Crystal & Space group & Case & Functional & Remark & Computed bandgap energy [eV] & measured \\
\hline
Ti2CoNi & I4/mmm & - & LDA & - & 0.00 & - \\
monoclinic ZrICl & #12 & - & HSE06+D3 & - & 1.09 & - \\
orthorhombic Rb$_4$F$_3$Br & #47 & constrained to the Cs$_4$F$_3$Br lattice & r²SCAN & - & 4.67 & - \\
orthorhombic CrCo$_2$ & #63 & +1% equibiaxial strain in (001) & r²SCAN+rVV10 & - & 0.00 & - \\
YV2Al4 & I4/mmm & - & PBEsol+DMFT & - & 0.00 & - \\
tetragonal KV$_2$S$_2$O & #123 & +0.8% equibiaxial strain in (001) & HSE03 & - & 0.00 & - \\
Mg2MnWO6 & P21/c & spins alternating (001) planes & N12-SX & - & 1.76 & - \\
cubic Ru$_2$FeAl & #225 & +0.8% equibiaxial strain in (110) & PBEsol & not the ground state & 0.00 & - \\
ordered SnS$_{0.25}$Se$_{0.25}$Te$_{0.5}$ & C2/m & - & AM05 & - & 0.00 & - \\
tetragonal MgZnO$_2$ & #122 & +0.75% equibiaxial strain in (001) & r²SCAN-L & - & 2.20 & Mg0.5Zn0.5O (alloy): band gap = 4.5 eV (film, metastable solid solution) \\
Ga6P2AsSb3 & P3m1 & - & PBEsol+D3(BJ) & - & 0.00 & - \\
tetragonal La$_5$AgS$_8$ & #82 & - & M05-2X & - & 4.79 & - \\